Calculated properties

Task: estimate the r2SCAN meta-GGA result for LaRh2GaP (P4/nmm) (remark: metallic, and in good metals electrons carry most of the heat).
Answer: Pugh's ductility index (B/G) 3.06, compressional wave velocity 5.03 km s⁻¹, speed of sound (transverse waves) 2.40 km s⁻¹, Debye-averaged speed of sound 2.70 km s⁻¹, Debye temperature θ$_D$ 309 K and minimum lattice thermal conductivity κ$_{min}$ 0.81 W/(m·K)

Q: What does r2SCAN meta-GGA give for orthorhombic CaTm$_2$S$_4$ (Pnma)?
A: The Pugh's ductility index (B/G) is 1.91, the compressional wave velocity is 4.79 km s⁻¹, the speed of sound (transverse waves) is 2.66 km s⁻¹, the Debye-averaged speed of sound is 2.96 km s⁻¹, the Debye temperature θ$_D$ is 311 K and the minimum lattice thermal conductivity κ$_{min}$ is 0.70 W/(m·K).

Task: estimate the r2SCAN meta-GGA result for Mn2Pt4Zn3 (C2/m) (remark: metallic, and in good metals electrons carry most of the heat).
Answer: Pugh's ductility index (B/G) 2.99, compressional wave velocity 4.23 km s⁻¹, speed of sound (transverse waves) 2.04 km s⁻¹, Debye-averaged speed of sound 2.29 km s⁻¹, Debye temperature θ$_D$ 280 K and minimum lattice thermal conductivity κ$_{min}$ 0.78 W/(m·K)

Task: estimate the r2SCAN meta-GGA result for tetragonal Ta$_4$W$_3$Cr (P4/mmm) (remark: metallic, and in good metals electrons carry most of the heat).
Answer: Pugh's ductility index (B/G) 2.99, compressional wave velocity 4.48 km s⁻¹, speed of sound (transverse waves) 2.16 km s⁻¹, Debye-averaged speed of sound 2.42 km s⁻¹, Debye temperature θ$_D$ 284 K and minimum lattice thermal conductivity κ$_{min}$ 0.76 W/(m·K)